DFT results

| Formula | Space group | Case | Functional | Lowest zone-center optical phonon frequency (negative if imaginary) [1/cm] |
|---|---|---|---|---|
| CdS | P63/mmc | at 3 GPa | GGA-PBE | 59.77 |
| tetragonal intermetallic ThAu2Al2 | P4/nmm, tetragonal | biaxial ε∥ = -1.5%, (110) plane | r²SCAN | 52.52 |
| BN | Fmm2 | +2.4% biaxial strain in the (010) plane, other dimensions held | GFN1-xTB (tight binding) | 655.3 |
| orthorhombic TiSi (titanium monosilicide) | Cmmm, orthorhombic | - | GGA-PBEsol | 142.8 |